AuAg (R-3m)
functional: DFT (PBEsol)
energy of formation: -0.05 eV per atom
lab value: Ag0.5Au0.5 (alloy, Fm-3m): formation enthalpy = -0.95 kcal/mol, or -0.0412 eV/atom (solid solution)

Zr₂HfSeS₅, two-dimensional structure
functional: PET-MAD-S 1.6 (machine-learned potential)
energy of formation: -1.77 eV per atom